First-principles data

[DFT-r2SCAN] Ga2Al3As3Sb2 (space group Imm2), +3% biaxial strain in the (001) plane (remark: without LO-TO splitting): highest optical phonon frequency at Γ = 351 cm-1
[DFT-PBEsol] Sc4PdNi2Cu (space group R-3m), +0.5% biaxial strain in the (10-10) plane (remark: without LO-TO splitting): highest optical phonon frequency at Γ = 257 cm-1
[DFT-PBEsol] GaCd₂CuTe₄ (space group #121) (remark: without LO-TO splitting): highest optical phonon frequency at Γ = 191 cm-1
[HSE12] CV2 (space group P-3m1), +2% uniaxial strain along [0001] (remark: without LO-TO splitting): highest optical phonon frequency at Γ = 701 cm-1
[rigid-ion Morse (force field)] Zr₃SrBa₂O₉ (space group #156) (remark: doubtful; without LO-TO splitting): highest optical phonon frequency at Γ = 929 cm-1
[MACE-MPA-0 (machine-learned potential)] TaTiCN (space group Pmn21) (remark: without LO-TO splitting): highest optical phonon frequency at Γ = 702 cm-1
[DFT-r2SCAN] ZrBaSb₂O₈ (space group #164) (remark: without LO-TO splitting): highest optical phonon frequency at Γ = 924 cm-1
[PET-MAD-S 1.6 (machine-learned potential)] AlRuTaTi (space group #47) (remark: doubtful: it relaxed to a cell whose proportions differ from the given one's by over 8%; without LO-TO splitting): highest optical phonon frequency at Γ = 381 cm-1
[rVV10] ordered GeS₀.₇₅Se₀.₂₅Te (space group #156) (remark: without LO-TO splitting): highest optical phonon frequency at Γ = 326 cm-1
[PET-OMat-S (machine-learned potential)] ordered Mg₀.₅Zn₀.₅S₀.₇₅Se₀.₂₅ (space group #156) (remark: without LO-TO splitting): highest optical phonon frequency at Γ = 374 cm-1
[PET-MAD-S 1.6 (machine-learned potential)] GaCsPH (space group #156) (remark: without LO-TO splitting): highest optical phonon frequency at Γ = 1646 cm-1
[N12] Cu₃W (space group #221), on the lattice of WRu3 (remark: doubtful; without LO-TO splitting): highest optical phonon frequency at Γ = 132 cm-1
[DFT-r2SCAN] low-cristobalite gallium orthophosphate (remark: without LO-TO splitting): highest optical phonon frequency at Γ = 1172 cm-1
[DFT-PBEsol] ordered Mg₀.₅Zn₀.₅O (space group #186), at 9 GPa (remark: without LO-TO splitting): highest optical phonon frequency at Γ = 676 cm-1
[optPBE-vdW] ZrScN₂ (space group #123), -0.5% uniaxial strain along [110] (remark: without LO-TO splitting): highest optical phonon frequency at Γ = 499 cm-1
[r2SCAN+rVV10] MoSTe (space group #12), on the lattice of HfSTe (remark: without LO-TO splitting): highest optical phonon frequency at Γ = 271 cm-1
[MEAM (force field)] Si₅C (space group #187), -3% uniaxial strain along [1-100] (remark: without LO-TO splitting): highest optical phonon frequency at Γ = 856 cm-1
[DFT-r2SCAN] CdBaF₄ (space group #36) (remark: without LO-TO splitting): highest optical phonon frequency at Γ = 431 cm-1
[DFT-PBEsol] Zr2Zn (space group I4/mmm) (remark: without LO-TO splitting): highest optical phonon frequency at Γ = 197 cm-1
[DFT-PBEsol] GaPt₂Sc₃ (space group #123) (remark: without LO-TO splitting): highest optical phonon frequency at Γ = 287 cm-1
[DFT-HSE06] A15 vanadium-gallium, +1.5% biaxial strain in the (001) plane (remark: without LO-TO splitting): highest optical phonon frequency at Γ = 269 cm-1
[GFN1-xTB (tight binding)] HfTi₃CN₃ (space group #123) (remark: without LO-TO splitting): highest optical phonon frequency at Γ = 683 cm-1
[DFT-PBEsol] ordered Mg₀.₅Zn₀.₂₅Cd₀.₂₅Se (space group #8), +3% biaxial strain in the (010) plane (remark: without LO-TO splitting): highest optical phonon frequency at Γ = 280 cm-1
[DFT-HSE06] B19 TiPd (space group Pmma), +2.4% biaxial strain in the (100) plane (remark: without LO-TO splitting): highest optical phonon frequency at Γ = 223 cm-1